Task: estimate the r²SCAN ΔSCF result for the Mg-S pair (MgAl–SN) in 2H-aluminium nitride (charge 0, atom: Mg with 4 N at 1.99 to 2.54 Å and 1 S at 2.34 Å, part of the defect) (remark: such values missed their lab check, which had only other elements; the frozen core may make Mg's shifts 10 to 20% too large).
Answer: Mg 2p binding energy minus that of magnesium substituting for aluminum in charge state -1 0.60 eV, Mg 2p BE shift due to initial-state effects, relative to the Mg-on-Al defect at q = -1 0.70 eV and final-state contribution to the Mg 2p core-level shift relative to Mg on the Al site in charge state -1 -0.10 eV